Computed values

Ru(0001) with one hcp-bound O atom per four top-layer Ru atoms (2×2 periodicity), C atom (bonded to 3 H and C) of intact adsorbed MeCHO, coverage 0.99 per nm² by PBEsol ΔSCF on r2SCAN+rVV10 geometries (remark: the hole is probably overscreened in this small cell) => EB(C 1s) (EF = 0, calibrated to one experimental line) 285.50 eV
SiO₂(101) (α-cristobalite, single SiOH: 4.9 nm⁻²), C atom (in C3H9NSi; bonded to 3 H and N; one of 2 alike) of the adsorbed product of the step O-SiMe2(NMe2)* + H → O-SiMe(NMe2)* + CH4 (earlier: SiMe2(NMe2)2 binds at O-H and loses NMe2 as HNMe2), coverage 0.61 per nm² by HSE06 ΔSCF on r2SCAN+rVV10 geometries (remark: its lab check passed, but had no case like this; the product may have lower forms) => carbon 1s ionisation energy referred to the adsorbate-free surface's vacuum level after calibration against a single measured line 291.24 eV
OH-terminated m-HfO₂(-111) (terminal OH: 2.3 nm⁻², bridging OH: 2.3 nm⁻²), C atom (bonded to 3 H and N; one of 3 alike) of intact adsorbed Hf(NEtMe)4, coverage 0.76 per nm² by r2SCAN ΔSCF on r2SCAN+rVV10 geometries (remark: its lab check passed, but had no case like this) => carbon 1s ionisation energy referred to the adsorbate-free surface's vacuum level after calibration against a single measured line 290.23 eV